DFT results

Compound, Symmetry, Theory, Result
Ba7Sr5W4N16, P21, r2SCAN, theoretical band gap 2.56 eV
Ti-Pd compound Ti7Pd, I4/mmm, r2SCAN, states at the Fermi level per eV per atom of its element (Ti 3d) 0.61; states at the Fermi level per eV per atom of its element (Pd 4d) 0.19